DFT results

| formula | space group | case | functional | remark | result |
|---|---|---|---|---|---|
| SrVNiAs2 | I-4m2 | Cu_{Ni} center, sublattice concentration 1/5 | GGA-PBEsol | - | average DOS within approximately ±0.4 eV of the Fermi level 0.538 states/eV per atom; spin polarization P close to the Fermi level 38.88 %; total spin moment per cell 5.825 μB; largest on-site spin moment 1.148 μB |
| FeTa2O6 | C2/m | (010) surface, 3.8 Å film | HSE | - | γ_surf 0.77 J m⁻² |
| Ca3RuO6 | R-3 | - | AM05 | - | largest on-site spin moment 1.270 μB |
| VNiGa | P63/mmc | - | GGA-PBEsol | - | cell volume per atom 12.3 Å³/atom |
| Co2Pt | C2/m | (100) surface, 7.7 Å film | PET-OMat-S (machine-learned potential) | - | γ_surf 2.18 J m⁻² |
| WZ InP | - | Ta_{In} center, sublattice concentration 1/18 | HSE | - | lattice parameter along the a axis 4.162 angstrom; unit-cell parameter c 6.822 angstrom; average of the 4 shortest interatomic distances from the doping site 2.465 angstrom; relative change in mean atomic volume -0.375 % |
| KGeTe3 | P-1 | - | HSE | - | cell volume per atom 37.8 Å³/atom |
| weissbergite (TlSbS2) | P-1 | (001) surface plane, 11.2 Å thick film | v2-sregTM | - | conduction band minimum below the vacuum level 3.52 eV |
| SrMg2Au | Cmcm | - | HSE | - | average DOS within approximately ±0.4 eV of the Fermi level 0.460 states/eV per atom |
| Cs2SnCl2At2 | I4/mmm | (100) surface, 13.9 Å film | HSE | - | calculated E_g^dir 2.441 eV |
| MoZn3(0001) surface | P6_3/mmc | 15.5 Å thick film | HSEsol | doubtful: it includes the strain energy of another functional's geometry | γ_surf 2.13 J m⁻² |
| AlInSb2 | Amm2 | - | SOGGA | doubtful: the cells may differ in a second way, such as a distortion that only some of them made, so their differences needn't come from the stated change | average DOS within approximately ±0.4 eV of the Fermi level 0.395 states/eV per atom |